Computed values

With HSE06 + one-dimensional multiphonon theory, we obtain for interstitial N in m-HfO$_{2}$ (net spin moment: 1 μB for charge -2, 0 μB for charge -3) (remark: one charge is never the lowest (negative U); the same atoms are lower as another defect; the carrier changes its orbital on the way; depends on where the coupling is taken; such values missed their lab check badly, and real capture can be far faster) an electron trapping cross-section at room temperature, direct multiphonon mechanism, trap charge -2 before capture of 6.8e-24 cm², an electron trapping cross-section at 450 K, direct multiphonon mechanism, trap charge -2 before capture of 6.7e-23 cm², an electron trapping coefficient at room temperature via direct multiphonon emission, trap charge state -2 prior to capture of 6.3e-17 cm³/s and an E$_{a}$ of the electron capture cross section around 300 K, defect initially in charge state -2 of 0.15 eV.
Calculations on a pair made of a Ga monovacancy and a N monovacancy in wurtzite GaN (P6$_{3}$mc) (net spin moment: 1 μB for charge -1, 0 μB for charge -2) with HSE06 + one-dimensional multiphonon theory (remark: the carrier changes its orbital on the way; such values missed their lab check badly, and real capture can be far faster) yield an electron trapping cross-section at room temperature, direct multiphonon mechanism, trap charge -1 before capture of 5.3e-20 cm², an electron trapping cross-section at 150 K, direct multiphonon mechanism, trap charge -1 before capture of 6.1e-21 cm², an electron trapping cross-section at 450 K, direct multiphonon mechanism, trap charge -1 before capture of 2.2e-19 cm², an electron trapping coefficient at room temperature via direct multiphonon emission, trap charge state -1 prior to capture of 1.4e-12 cm³/s and an E$_{a}$ of the electron capture cross section around 300 K, defect initially in charge state -1 of 0.09 eV.